[PBE] HgZnCl4, 2D sheet, uniaxial ΔL/L0 = +0.75% along the in-plane direction orthogonal to a shortest lattice vector: elastic strain energy = 0.210 meV per atom, uniaxial stress (tension positive) = 0.081 N/m